First-principles data

When MoReS4 [P-6m2] (on the lattice of MoReSe4) is calculated with PBEsol, the calculated band gap is 0.00 eV.
When CoAl4 [Ccce] (on the lattice of PdAl4) is calculated with PBEsol, the mean distance to the nearest neighbour is 2.429 Å and the mean distance from the Co site to its 8 nearest neighbours is 2.431 Å.
When PbGe9 [R3m] is calculated with LDA, the formation energy is 0.09 eV/atom.
When WMoS3Se [P3m1] (-1.2% uniaxial strain along [0001]) is calculated with GFN1-xTB (tight binding), the calculated smallest direct gap is 1.227 eV.
When Cd2SeTe [P-4m2] is calculated with LDA, the calculated band gap is 0.25 eV.
When SnSi5C3Ge3 [Cm] is calculated with GFN1-xTB (tight binding), the density of states within about 0.4 eV of the Fermi level is 0.184 states/eV per atom.
When LiMg [P4/mmm] (on the lattice of LiBi) is calculated with PET-MAD-S 1.6 (machine-learned potential), the elastic constant C11 is 29.25 GPa, the elastic constant C12 is 1.91 GPa, the elastic constant C13 is 12.81 GPa, the elastic constant C33 is 10.40 GPa and the elastic constant C44 is 22.53 GPa.
When Na2Fe2O4 (phase not stated) is measured, the formation enthalpy is -1330.5 kJ/mol (298 K). When NaFeO2 [C2/m] is calculated with PBEsol, the formation energy is -1.43 eV/atom.